First-principles data

When (cyclopentadienyl)tris(dimethylamido)hafnium adsorbed on a full inhibitor layer of trimethoxy(propyl)silane (bound by Si(nPr)(OMe)3 + H* → SiC5H13O2* + CH4O; 2.8 per nm²), less one molecule per cell, on amorphous SiO2 with 4.1 OH per nm² (1.45 nm² cell) is calculated with transition-state theory on r²SCAN+rVV10 (remark: not checked against measurements; one patch of a glass that a learned potential made; the adsorbed precursor has a lower state, perhaps behind a barrier; the slab has a lower form; with estimated vibrations), the Arrhenius activation energy for molecular desorption (250 °C) is 0.81 eV, the log10 of the attempt frequency for molecular desorption in s⁻¹ at 250 °C is 19.1, the log10 of the rate constant for non-dissociative desorption in s⁻¹ at 150 °C is 9.4, the log10 of the rate constant for non-dissociative desorption in s⁻¹ at 250 °C is 11.3 and the log10 of the rate constant for non-dissociative desorption in s⁻¹ at 350 °C is 12.5.
When (cyclopentadienyl)tris(dimethylamido)hafnium adsorbed on a full inhibitor layer of 3-hexyne (bound by hexyne → C6H9* + ½ H2; 3.4 per nm²) on bare W(110) (1.48 nm² cell) is calculated with transition-state theory on r²SCAN+rVV10 (remark: not checked against measurements; with estimated vibrations), the Arrhenius activation energy for molecular desorption (250 °C) is 0.71 eV, the log10 of the attempt frequency for molecular desorption in s⁻¹ at 250 °C is 19.1, the log10 of the rate constant for non-dissociative desorption in s⁻¹ at 150 °C is 10.6 and the log10 of the rate constant for non-dissociative desorption in s⁻¹ at 250 °C is 12.2.
We ran transition-state theory on optB88-vdW//r²SCAN+rVV10 on dicarbonyl(methylcyclopentadienyl)(nitrosyl)molybdenum adsorbed on a full inhibitor layer of acetylacetone (enol) (bound by Hacac + OH* → C5H7O2* + H2O; 3.6 per nm²) on amorphous Al2O3 with 7.2 OH per 100 Å² of surface (cell footprint 1.11 nm²) (remark: not checked against measurements; one patch of a glass that a learned potential made; the slab has a lower form; with estimated vibrations) and found that its Arrhenius activation energy for molecular desorption (250 °C) is 0.66 eV, its log10 of the rate constant for non-dissociative desorption in s⁻¹ at 150 °C is 10.0, its log10 of the rate constant for non-dissociative desorption in s⁻¹ at 250 °C is 11.5 and its log10 of the rate constant for non-dissociative desorption in s⁻¹ at 350 °C is 12.5.
We ran transition-state theory on optB88-vdW//r²SCAN+rVV10 on tricarbonyl(trimethylenemethane)ruthenium adsorbed on a full inhibitor layer of pentanenitrile (bound by BuCN → C5H8N* + ½ H2; 2.5 per nm²), less one molecule per cell, on Ru (0001), bare (cell footprint 1.57 nm²) (remark: not checked against measurements; with estimated vibrations) and found that its Arrhenius activation energy for molecular desorption (250 °C) is 2.84 eV, its log10 of the rate constant for non-dissociative desorption in s⁻¹ at 150 °C is -15.6, its log10 of the rate constant for non-dissociative desorption in s⁻¹ at 250 °C is -9.1 and its log10 of the rate constant for non-dissociative desorption in s⁻¹ at 350 °C is -4.8.
When pentakis(dimethylamido)tantalum adsorbed on amorphous Si3N4 with 4.3 NH2 and 4.3 NH per nm² (1.16 nm² cell) is calculated with transition-state theory on ωB97M-V//r²SCAN+rVV10 (remark: not checked against measurements; one patch of a glass that a learned potential made; the slab has a lower form), the Arrhenius activation energy for molecular desorption (250 °C) is 1.09 eV, the log10 of the rate constant for non-dissociative desorption in s⁻¹ at 150 °C is 5.9, the log10 of the rate constant for non-dissociative desorption in s⁻¹ at 250 °C is 8.5, the log10 of the rate constant for non-dissociative desorption in s⁻¹ at 350 °C is 10.1 and the log10 of the rate constant for non-dissociative desorption in s⁻¹ at 450 °C is 11.3.
When HfCl4 adsorbed on a full inhibitor layer of aniline (bound by aniline + OH* → C6H6N* + H2O; 4.2 per nm²), less one molecule per cell, on amorphous HfO2 with 6.7 OH per nm² (1.19 nm² cell) is calculated with transition-state theory on r²SCAN+rVV10 (remark: not checked against measurements; it binds more strongly between the inhibitors; one patch of a glass that a learned potential made; rates may be too high at low temperature; with estimated vibrations), the Arrhenius activation energy for molecular desorption (250 °C) is 0.69 eV, the log10 of the attempt frequency for molecular desorption in s⁻¹ at 250 °C is 18.6, the log10 of the rate constant for non-dissociative desorption in s⁻¹ at 150 °C is 10.3, the log10 of the rate constant for non-dissociative desorption in s⁻¹ at 250 °C is 11.9 and the log10 of the rate constant for non-dissociative desorption in s⁻¹ at 350 °C is 13.0.
We ran transition-state theory on optB88-vdW//r²SCAN+rVV10 on Hf(NO3)4 adsorbed on a full inhibitor layer of acetic acid (bound by AcOH → C2H3O2* + ½ H2; 6.7 per nm²) on Cu (111), bare (cell footprint 1.48 nm²) (remark: not checked against measurements; the adsorbed precursor has a lower state, perhaps behind a barrier; with estimated vibrations) and found that its Arrhenius activation energy for molecular desorption (250 °C) is 0.67 eV, its log10 of the rate constant for non-dissociative desorption in s⁻¹ at 150 °C is 9.6, its log10 of the rate constant for non-dissociative desorption in s⁻¹ at 250 °C is 11.2 and its log10 of the rate constant for non-dissociative desorption in s⁻¹ at 350 °C is 12.2.
We ran transition-state theory on optB88-vdW//r²SCAN+rVV10 on bis(ethylcyclopentadienyl)ruthenium adsorbed on a full inhibitor layer of trimethoxy(propyl)silane (bound by Si(nPr)(OMe)3 → SiC5H13O2* + CH3O*; 1.7 per nm²), less one molecule per cell, on TiN(100) (clean surface) (cell footprint 1.78 nm²) (remark: not checked against measurements; its electronic state is in doubt; with estimated vibrations) and found that its Arrhenius activation energy for molecular desorption (250 °C) is 1.05 eV, its log10 of the rate constant for non-dissociative desorption in s⁻¹ at 150 °C is 5.7, its log10 of the rate constant for non-dissociative desorption in s⁻¹ at 250 °C is 8.1 and its log10 of the rate constant for non-dissociative desorption in s⁻¹ at 350 °C is 9.7.
When (cyclopentadienyl)tris(dimethylamido)hafnium adsorbed on amorphous TiO2 with 4.1 OH per 100 Å² of surface (cell footprint 1.46 nm²) is calculated with transition-state theory on r²SCAN+rVV10 (remark: not checked against measurements; one patch of a glass that a learned potential made; the adsorbed molecule has a nearly broken bond), the Arrhenius activation energy for molecular desorption (250 °C) is 1.71 eV, the log10 of the attempt frequency for molecular desorption in s⁻¹ at 250 °C is 22.1, the log10 of the rate constant for non-dissociative desorption in s⁻¹ at 150 °C is 1.7, the log10 of the rate constant for non-dissociative desorption in s⁻¹ at 250 °C is 5.6, the log10 of the rate constant for non-dissociative desorption in s⁻¹ at 350 °C is 8.2 and the log10 of the rate constant for non-dissociative desorption in s⁻¹ at 450 °C is 10.1.
When H2 adsorbed on amorphous Ta2O5 with 4.7 OH per nm², carrying the product of O-H* + Ru(dmbd)(CO)3 → O-Ru(CO)3(dmbd·H)* (cell footprint 1.27 nm²) is calculated with transition-state theory on rev-vdW-DF2//r²SCAN+rVV10 (remark: not checked against measurements; one patch of a glass that a learned potential made; the precursor's own reaction is doubtful; the slab has a lower form), the Arrhenius activation energy for molecular desorption (250 °C) is 0.02 eV, the log10 of the rate constant for non-dissociative desorption in s⁻¹ at 150 °C is 12.4, the log10 of the rate constant for non-dissociative desorption in s⁻¹ at 250 °C is 12.5, the log10 of the rate constant for non-dissociative desorption in s⁻¹ at 350 °C is 12.5 and the log10 of the rate constant for non-dissociative desorption in s⁻¹ at 450 °C is 12.5.
When Mo(CO)6 adsorbed on a full inhibitor layer of hexanethiol (bound by HexSH → C6H13* + S* + ½ H2; 2.6 per nm²) on Mo (110), bare (cell footprint 1.54 nm²) is calculated with transition-state theory on optB88-vdW//r²SCAN+rVV10 (remark: not checked against measurements; with estimated vibrations), the Arrhenius activation energy for molecular desorption (250 °C) is 0.71 eV, the log10 of the rate constant for non-dissociative desorption in s⁻¹ at 150 °C is 7.9, the log10 of the rate constant for non-dissociative desorption in s⁻¹ at 250 °C is 9.5 and the log10 of the rate constant for non-dissociative desorption in s⁻¹ at 350 °C is 10.6.